Computed values

HSE run on TiVGaAl (Pmmm) finished: energy of formation = -0.43 eV per atom
r²SCAN run on Ti2PtNiAl2 (P-6m2) finished: energy of formation = -0.73 eV per atom
GGA-PBEsol run on reidite (ZrSiO4) (I41/a) finished: energy of formation = -3.17 eV per atom [expt.: ZrSiO4 (zircon, I41/amd): formation enthalpy -2033.4 kJ/mol]
LAK run on LiCuAl2Se4 (I-4) (remark: doubtful: it includes the strain energy of another functional's geometry) finished: energy of formation = -0.99 eV per atom
HSE run on La2Ru4ZnGe3 (P-4m2) (remark: doubtful: it includes the strain energy of another functional's geometry) finished: energy of formation = -0.60 eV per atom
PET-OMat-S+D3(BJ) (machine-learned potential) run on Y4ScAlN6 (C2/m) finished: energy of formation = -1.71 eV per atom
r²SCAN+rVV10 run on Zn6SeSTe4 (I222) finished: energy of formation = -0.48 eV per atom
HSE run on Pb5SSe2Te2 (I4mm) (remark: doubtful: it includes the strain energy of another functional's geometry) finished: energy of formation = -0.51 eV per atom
BEEF-vdW run on Pb3Sn3Se2S4 (P1) finished: energy of formation = -0.50 eV per atom
SevenNet-l3i5 (machine-learned potential) run on Rb2Ga2SeTe3 (C2) finished: energy of formation = -0.75 eV per atom
GGA-PBEsol run on Sr2GeO4 (P21/m) finished: energy of formation = -2.52 eV per atom
r²SCAN+D3(BJ)-ATM run on Hg2Be3S3Te2 (R3m) finished: energy of formation = -0.46 eV per atom